DFT results

[rev-vdW-DF2 on r2SCAN+rVV10 geometries] Sr adatom on a free-standing GaS monolayer containing a single top-layer S vacancy (remark: not checked against measurements): barrier to pass through the sheet from where it lands (from above) = 1.81 eV, barrier to pass through the sheet from where it lands (from below) = 1.78 eV
[rev-vdW-DF2] the reaction Mo(cyclo[CCHCHCHCH])(Cp)* → Mo(Cp)* + cyclo[CCHCHCHCH]* on Si-terminated Mo5Si3(110) (remark: this method puts whole depositions too far uphill): reaction energy (each species adsorbed separately) = -0.04 eV
[transition-state theory on rev-vdW-DF2 with r2SCAN+rVV10's prefactor] single Ta adatom on one-layer WS₂ (remark: the same calculation in r2SCAN+rVV10 missed its lab check on barriers; a closer site of lower spin may have been missed; the adatom is metastable, as it's lower once it enters or rearranges the surface): rate per path of hopping in the easiest direction (25 °C) = 0.84 s⁻¹, rate per path of hopping in the easiest direction (100 °C) = 320 s⁻¹, rate per path of hopping in the easiest direction (250 °C) = 280000 s⁻¹, rate per path of hopping in the easiest direction (400 °C) = 1.2e+07 s⁻¹
[DFT (LDA)] tetragonal Hf₀.₅Zr₀.₅O₂:Al,P (P42/nmc, 3.12% Al and 3.12% P relative to all cations), stress-free, one quasi-random Hf15Zr15AlPO64 cell (remark: not checked against measurements; the tetragonal cell is distorted, and is tetragonal only on average): shortest edge of the pseudocubic cell = 5.009 Å, middle edge of the pseudocubic cell = 5.014 Å, longest edge of the pseudocubic cell = 5.097 Å
[LAK on r2SCAN geometries] a-InGaO (In:Ga = 1:5), Ga atom (bonded to 4 O; 3.09 Å from the defect) at interstitial H (charge -1; as a hydroxyl; nearest metals Ga at 2.6 Å, Ga at 2.6 Å, Ga at 2.8 Å, Ga at 2.8 Å and In at 3.0 Å) (remark: such values missed their lab check; a learned potential made the glass; the structure isn't a minimum in HSE06; metals trap two of the electrons, and in HSE06 such forms are almost never as stable as charge +1; includes a lasting rearrangement of the glass): quadrupole coupling C_Q of ⁷¹Ga = 14.0 MHz
[PBEsol on r2SCAN+rVV10 geometries] free-standing ZrO₂ slab (parent phase: polar orthorhombic Pca21, orientation: (011), cation layers: 12), polar axis c, bare (remark: not checked against measurements; it may have no barrier to the lower form; only metastable): vacuum level at the polarization's positive face minus that at its negative face = -2.06 eV
[DFT (r2SCAN)] In-Ga-Zn oxide (amorphous, 2:3:1 metal atomic ratio), O atom (bonded to 2 In and 1 Ga; 2.21 Å from the defect) at interstitial H (charge +1; as a hydroxyl; nearest metals Ga at 2.5 Å, In at 2.6 Å, In at 2.8 Å, In at 2.8 Å and In at 3.1 Å) (remark: such values missed their lab check; a learned potential made the glass): quadrupole coupling C_Q of ¹⁷O = 3.25 MHz, field-gradient asymmetry η = 0.58
[PBE0-D3(BJ)/SMD//B3LYP-D4] H₃PO₄-assisted hydrolysis of the Si-O bond of Si(OH)₃-OH in aqueous solution, 3 further explicit waters, etchant at 1 mol/L, a second alternative to the lowest path found, associative path (remark: this method missed its lab check): Gibbs energy barrier at 25 °C (largest rise from the reactants or any minimum reached first) = 75.7 kJ/mol
[DFT (r2SCAN)] glassy Ga₂O₃, Ga atom (bonded to 4 O; 2.84 Å from the defect) at an O vacancy (charge +2; the missing O was bonded to 3 Ga; nearest metals Ga at 2.4 Å, Ga at 2.7 Å, Ga at 2.8 Å, Ga at 3.0 Å and Ga at 3.0 Å) (remark: not checked against measurements; a learned potential made the glass; without the cell's charged background, about 0.2 eV higher per unit of positive charge; with the core hole its sign may differ): initial-state Ga 1s binding-energy shift (relative to its element's mean in the defect-free film) = -0.01 eV, initial-state Ga 1s binding-energy shift (relative to the same atom without the defect) = 0.26 eV
[RPBE] nickel, diffusion of Ni-site Mg via Ni vacancies, path: the lowest for long-range travel (remark: this method missed its lab check): migration barrier at a hydrostatic volume change of -1.5% = 1.155 eV, migration barrier at a hydrostatic volume change of +1.5% = 1.094 eV, migration barrier at -2% biaxial strain in the (111) plane in the most favourable orientation = 1.176 eV, migration barrier at +2% biaxial strain in the (111) plane in the most favourable orientation = 1.082 eV, migration barrier at -1% strain under uniaxial stress along [100] in the most favourable orientation = 1.087 eV, migration barrier at +1% strain under uniaxial stress along [100] in the most favourable orientation = 1.070 eV
[LC-ωPBE-D3(BJ)/SMD//B3LYP-D4] aqueous cleavage of the Si-O bond of Si(OH)-O at a corner of the cube Si8O12, whose other corners bear H (a cluster model of SiO2) by water (helped by H3PO4), 3 further explicit waters, etchant at 1 mol/L, an alternative to the lowest path found, direct path with no adduct (remark: this method missed its lab check): Gibbs energy barrier at 25 °C (largest rise from the reactants or any minimum reached first) = 93.5 kJ/mol
[PW6B95-D3(BJ)//ωB97X-D3(BJ)] intermediate of the gas-phase protolysis TiCpCl3 + N2H4 → Ti(NH2NH)CpCl2 + HCl, singlet, whose only reacting bonds are the old H-N and the new Ti-N (remark: not checked against measurements): enthalpy at 298 K relative to the separated reactants = -19.7 kJ/mol